1. Tl (thallium) in Fm-3m, no. 225, at the r2SCAN equilibrium geometry: GGA-PBEsol (remark: the lattice has imaginary phonons at 295 K in one or more functionals) areal ballistic conductance for transport normal to the (001) plane 0.929 ×10¹⁵ S/m², areal ballistic conductance for transport normal to the (110) plane 0.898 ×10¹⁵ S/m², areal ballistic conductance for transport normal to the (111) plane 0.952 ×10¹⁵ S/m²